Computed values

| Crystal | Space group | Theory | Splitting between the spin-up and spin-down conduction band minima [eV] | Interband spacing to the next-higher band at the electron band edge [eV] | Smallest energy separation to the next band among states near the valence band maximum [eV] | mh* along the lightest direction [m_e] | Highest hole effective mass in any crystal direction [m_e] | Depth of the highest opposite-spin valence state below the valence band maximum [eV] | measured |
|---|---|---|---|---|---|---|---|---|---|
| Pb3O2(OH)2 | R3c | r²SCAN | 0.00 | 0.97 | 0.00 | 2.82 | 9.14 | 0.00 | - |
| orthorhombic silicon carbide | Aem2 | a calculation of effective masses (r2SCAN on HSE06's structure, without spin-orbit coupling) | 0.00 | 1.34 | 0.00 | 0.96 | 1.35 | 0.00 | SiC (6H, P63mc): hole mass = 1 m_e (single overall value) |